* ZrTi₂PdO (I4/mcm, #140), neutral Zr-on-Pd antisite (ZrPd), 30-atom cell: r²SCAN density of states within about 0.4 eV of the Fermi level 0.812 states/eV per atom
* Ba₂CdS₃ (Pnma, #62), Sc substituting for Ba (ScBa) (10-fold site), 1 in 16: HSE06 (remark: doubtful: it includes the strain energy of another functional's geometry) substitution energy 2.60 eV
* ordered MoSe₀.₅S₁.₅ (Pm, #6), free-standing 2D crystal, 1 layer: r2SCAN+rVV10 (remark: doubtful) ionization potential 6.18 eV
* In₃NPSb (Cm, #8), neutral P-on-N antisite (PN) (site 2 of 2), 36-atom cell, from the pure elements: r²SCAN formation energy -1.33 eV
* AlB2 (P6/mmm), P substituting for B, 1 in 48: r²SCAN lattice constant a 3.003 Å, lattice constant c 3.327 Å, mean distance from the doped site to its 3 nearest neighbours 1.857 Å, change in volume per atom 2.503 %
* Mg₅Rh₆Sn (Cmmm, #65), (010) facet, 13.1 Å film: PBEsol (remark: doubtful) density of states within about 0.2 eV of the Fermi level 0.542 states/eV per atom
* Nb₂VSe₄ (C2/m, #12), (010) facet, 8.6 Å film: r²SCAN (remark: not the ground state) mean distance to the nearest neighbour 2.532 Å, distance between the film's outermost nuclei 7.728 Å, shortest distance between two atoms 2.473 Å
* IrPt₆Pd (P4/mmm, #123), neutral vacancy on the Ir sublattice (VIr), 32-atom cell: r²SCAN mean outward shift of the defect site's first shell of neighbours -0.043 Å, largest shift of a host atom 0.050 Å
* RuTlOCl₄ (C2/m, #12), free-standing 2D crystal, 1 layer: rVV10 work function 6.86 eV
* Ti3Ni2Si4 (C2/m), Ag substituting for Ni, 1 in 8: HSE06 substitution energy 2.72 eV
* Re₃SnS₄Te₄ (R3m, #160), neutral vacancy on the S sublattice (VS) (next to 2 Re), 24-atom cell: HSE06 density of states within about 0.4 eV of the Fermi level 0.307 states/eV per atom
* Ce₂Ru₂Al (Cmce, #64), (110) facet, 10.1 Å film: r²SCAN work function 3.18 eV
* Ba₂MgPd₄Sb₃ (P4̄m2, #115), neutral B in an interstitial position (Bᵢ), 30-atom cell: optB88-vdW density of states within about 0.4 eV of the Fermi level 0.418 states/eV per atom
* NbPt₃ (Pmmn, #59), (100) facet, 4.6 Å film: HSE06 work function 5.37 eV
* LiZn₂GaO₄ (I4̄2m, #121), Ag substituting for Zn (AgZn), 1 in 8: TASK net spin moment of the cell 0.998 μB, largest spin moment on one atom 0.319 μB
* CdHg2SSe2 (Cmc21), (100) surface, 6.4 Å film: PBEsol theoretical band gap 1.47 eV
* CrMoFe (Cmmm, #65): PBEsol (remark: doubtful: the cell and its end members may not have kept one structure) energy of mixing from Cr2Fe and Mo2Fe in the Fmmm structure -2.130 meV/atom
* NiCd₃ (Pm3̄m, #221), (111) facet, 7.1 Å film: r²SCAN mean distance to the nearest neighbour 2.800 Å, distance between the film's outermost nuclei 5.100 Å, shortest distance between two atoms 2.673 Å
* LaSc₃H₄I₈ (Imm2, #44): rVV10 volume 25.7 Å³ per atom
* AuZn5 (P21/m): HSE12s density of states within about 0.4 eV of the Fermi level 0.219 states/eV per atom
* Pt₆Ni₂Al (C2/m, #12), (001) facet, 7.7 Å film: N12 density of states within about 0.2 eV of the Fermi level 1.388 states/eV per atom, largest spin moment on one atom 0.008 μB
* BaYCuTe₃ (Cmcm, #63), Br substituting for Te (BrTe) (6-fold site), 1 in 18: PBEsol substitution energy -0.36 eV
* ZrTiNb₂N₄ (P3m1, #156), neutral vacancy on the N sublattice (VN) (next to 3 Nb and 3 Zr), 32-atom cell: r2SCAN+SOC density of states within about 0.4 eV of the Fermi level 0.349 states/eV per atom
* Sr₂MgSb₂ (Cmc2₁, #36), (110) facet, 9.2 Å film: PET-MAD-S 1.6 (machine-learned potential) surface energy 0.85 J/m²